When the aqueous half-reaction [WOF3(H2O)2] + e⁻ ⇌ [WF3(OH)2(H2O)]⁻ is calculated with PBE0-D3(BJ)/SMD//B3LYP-D4 with 12 explicit outer waters (remark: the method's mean absolute error on like measurements is 0.19 V; a species may have a lower form), the standard reduction potential vs. SHE is -0.80 V.
When the 1e⁻ reduction of aqueous [Ru(HO2)3(H2O)3]⁺ (ligand, in any protonation state: peroxide) is calculated with r²SCAN-D4/SMD//B3LYP-D4 with no outer waters and a literature proton hydration energy (remark: the same calculation in ωB97M-V/SMD missed its lab check; the method's mean absolute error on like measurements is 0.26 V; a structure keeps a stray imaginary mode), the standard reduction potential vs. SHE is 0.04 V.
When the aqueous half-reaction [WOF3(H2O)2] + H⁺ + e⁻ ⇌ [WF3(OH)(H2O)2] is calculated with PBE0-D3(BJ)/SMD//B3LYP-D4 with 12 explicit outer waters (remark: the method's mean absolute error on like measurements is 0.19 V), the standard reduction potential vs. SHE is -0.78 V.
When the aqueous half-reaction [CrF3(H2O)3] + e⁻ ⇌ [CrF3(H2O)2]⁻ + H2O is calculated with ωB97M-V/C-PCM//B3LYP-D4 with no outer waters and a literature proton hydration energy (remark: the same calculation in ωB97M-V/SMD missed its lab check; a structure keeps a stray imaginary mode), the standard reduction potential vs. SHE is -0.65 V.
When the aqueous half-reaction [GeCl(OH)3] + 2 e⁻ ⇌ [GeOCl(OH)]²⁻ + H2O is calculated with PBE0-D3(BJ)/SMD//B3LYP-D4 with 12 explicit outer waters (remark: the method's mean absolute error on like measurements is 0.19 V), the standard reduction potential vs. SHE is -0.68 V.
When the monoanion/dianion couple of [TiF3(OH)2] in water is calculated with PBE0-D3(BJ)/SMD//B3LYP-D4 with 12 explicit outer waters (remark: the method's mean absolute error on like measurements is 0.19 V), the standard reduction potential vs. SHE is -0.87 V.
When the aqueous reduction reaction [WO2Cl(OH)2(H2O)]⁻ + H⁺ + e⁻ ⟶ [WOCl(OH)3(H2O)]⁻ is calculated with ωB97M-V/SMD//B3LYP-D4 with 12 explicit outer waters (remark: the method's mean absolute error on like measurements is 0.19 V), the standard reduction potential vs. SHE is -0.33 V.
We ran ωB97M-V/C-PCM//B3LYP-D4 with no outer waters on the aqueous reduction reaction [WOF3(OH)(H2O)]⁻ + H⁺ + e⁻ ⟶ [WF3(OH)2(H2O)]⁻ (remark: the same calculation in ωB97M-V/SMD missed its lab check; a species may have a lower form) and found that its standard reduction potential vs. SHE is -1.09 V.
When the aqueous half-reaction [Cu(C4H4O5)(H2O)5] + e⁻ ⇌ [Cu(C4H4O5)(H2O)3]⁻ + 2 H2O (ligand, in any protonation state: L-malate) is calculated with ωB97M-V/SMD//B3LYP-D4 with no outer waters and a literature proton hydration energy (remark: this method missed its lab check; the method's mean absolute error on like measurements is 0.49 V), the standard reduction potential vs. SHE is 0.28 V.